With r²SCAN, we obtain for monoclinic Cu2ZrSeS2 (C2/m) a Vzz at the Zr nucleus of -4.63 ×10²¹ V/m², an EFG asymmetry parameter η at the Zr site of 0.66, a magnitude of e²qQ/h at the Zr site of 19.7 MHz, a highest nuclear quadrupole resonance frequency of zirconium of 5.51 MHz, a Vzz at the Se nucleus of -9.02 ×10²¹ V/m² and an EFG asymmetry parameter η at the Se site of 0.55.
With r²SCAN+U shifted to the HSE06 gap, we obtain for NaPb2MoF8 (P2/m) an energy at which direct absorption first reaches 1 per micrometre of 4.00 eV, a calculated E_onset − Eg of 0.51 eV, an energy at which direct absorption first reaches 10 per micrometre of 5.32 eV, a coefficient of direct absorption for 589 nm light of 0.00 per μm and an ideal PCE at 0.5 μm absorber thickness (direct transitions only) of 0.1 %.
Calculations on orthorhombic CuGaSeS (I212121) with r²SCAN+SOC yield a VB spin splitting of 2 meV, a VB spin-splitting coefficient α of 0.09 eV Å, a spin splitting of the conduction band of 0.00 meV and a conduction band spin splitting parameter αc of 0.05 eV Å.
Calculations on PtSiP (Pbca) with r²SCAN yield an average partial charge on platinum by Bader partitioning of -1.00 e, an average partial charge on silicon by Bader partitioning of 1.50 e and an average partial charge on phosphorus by Bader partitioning of -0.50 e.
With r²SCAN, we obtain for hexagonal YAgGe (P-62m) a C_abs/V of a small sphere in water (400–700 nm) of 11 μm²/μm³ and a C_abs/V of a small sphere in water (700–1350 nm) of 3.7 μm²/μm³.
Calculations on monoclinic Fe2PaO4 (C2/m) with r²SCAN+U yield a heat of formation of -2.42 eV atom⁻¹.
With r²SCAN, we obtain for monoclinic Ni3Rh2Ir2 (C2/m) (remark: metallic, and in good metals electrons carry most of the heat) a Pugh's ductility index (B/G) of 2.04, a longitudinal sound velocity vL of 5.52 km s⁻¹, a S-wave velocity VS of 3.00 km s⁻¹, an average sound speed v_avg of 3.35 km s⁻¹, a Debye temperature θD of 429 K and a theoretical minimum κL of 1.2 W/(m K).
Calculations on monoclinic Ba2AgPuO6 (C2/m) with r²SCAN+U yield an E_above_hull of 0.0 meV per atom and a mass per unit volume of 7.50 g/cc.
With r²SCAN, we obtain for tetragonal Ca2GaSn4 (I4/mmm) a heat of formation of -0.35 eV atom⁻¹.
With HSE06, we obtain for orthorhombic Ca4Mn2O7 (Cmce) a size of the largest magnetic moment inside any manganese atomic sphere of 3.08 Bohr magnetons.
With r²SCAN, we obtain for LaFeAs2 (Pmma) an average partial charge on lanthanum by Bader partitioning of 1.57 e, an average partial charge on iron by Bader partitioning of 0.41 e and an average partial charge on arsenic by Bader partitioning of -0.99 e.
Calculations on tetragonal BaSr8Ca4 (I4/m) with r²SCAN yield a C11 of 27.3 GPa, a C12 of 1.3 GPa, a C13 of 12.2 GPa, a C33 of 15.1 GPa, a C44 of 13.2 GPa and a C66 of 5.0 GPa.